Simulation summary

We ran PBEsol on HSE06 geometries on an interstitial Ta atom in 4H-silicon carbide in #186 (4H polytype, charge 0, spin 1/2, about C3v symmetry, nucleus: Si with 4 C at 1.86 to 1.88 Å, 4.98 Å from the atom with the most spin, mean of 3 alike) (remark: the isotropic part lacks core polarization) and found that its ²⁹Si a_iso is -11.5 MHz and its ²⁹Si anisotropic hyperfine parameter b (with A∥ = a + 2b) is -0.45 MHz.
When Zn on Si's site next to a vacancy of Si in diamond cubic Si in Fd-3m (charge -1, spin 1/2, about Cs symmetry, nucleus: Si with 4 Si at 2.35 to 2.36 Å, 8.74 Å from the atom with the most spin, mean of 2 alike) is calculated with r2SCAN on HSE06 geometries (remark: the isotropic part lacks core polarization), the ²⁹Si a_iso is -12.9 MHz and the ²⁹Si anisotropic hyperfine parameter b (with A∥ = a + 2b) is -2.73 MHz.
We ran DD-PBE0 on HSE06 geometries on an As dopant on a Si site in β-silicon nitride in #176 (charge 0, spin 1/2, about Cs symmetry, nucleus: Si with 4 N at 1.68 to 1.73 Å, 3.02 Å from the atom with the most spin, mean of 2 alike) (remark: this charge is never the stable one; the isotropic part lacks core polarization) and found that its ²⁹Si a_iso is -18.9 MHz and its ²⁹Si anisotropic hyperfine parameter b (with A∥ = a + 2b) is -3.33 MHz.